formula, space group, method, result
Fe₂KCsI₈, No. 12, r2SCAN+U+rVV10, average Cs Bader charge 0.84 e; average K Bader charge 0.89 e; average Fe Bader charge 1.15 e; average I Bader charge -0.50 e
Sc6Ru5Sb, Immm, DFT (r2SCAN), average Sc Bader charge 1.49 e; average Ru Bader charge -1.55 e; average Sb Bader charge -1.19 e
AlZn₃Au₄Y₂, No. 115, DFT (r2SCAN), average Y Bader charge 1.83 e; average Au Bader charge -1.46 e; average Zn Bader charge 0.19 e; average Al Bader charge 1.62 e
TcCs₂O₄, No. 62, DFT (r2SCAN), average Cs Bader charge 0.89 e; average Tc Bader charge 2.31 e; average O Bader charge -1.02 e